{"formula": "monoclinic DySb₃Se₆", "sg": "P2₁/m", "xc": "r2SCAN+rVV10", "remark": "4f moments left out", "net magnetic moment μ [μB per atom]": 0.0}
{"formula": "cubic CuCsTeS₃", "sg": "P2₁3", "xc": "r2SCAN+rVV10", "net magnetic moment μ [μB per atom]": 0.0}
{"formula": "ScTiH4", "sg": "P4/mmm", "xc": "r²SCAN", "net magnetic moment μ [μB per atom]": 0.0}
{"formula": "orthorhombic Ga₂KRbO₄", "sg": "Pbca", "xc": "r2SCAN+rVV10", "net magnetic moment μ [μB per atom]": 0.0}
{"formula": "β-SO₃", "xc": "optB86b-vdW", "net magnetic moment μ [μB per atom]": 0.0}
{"formula": "monoclinic Sb₂OSeS", "sg": "C2/m", "xc": "HSE06+D3", "net magnetic moment μ [μB per atom]": 0.0}
{"formula": "monoclinic Na₈InGa₁₇N₄₂", "sg": "Pm", "xc": "r²SCAN", "net magnetic moment μ [μB per atom]": 0.0}
{"formula": "monoclinic Ag₂Ti₂VO₁₀P", "sg": "C2", "xc": "r2SCAN+rVV10", "net magnetic moment μ [μB per atom]": 0.0}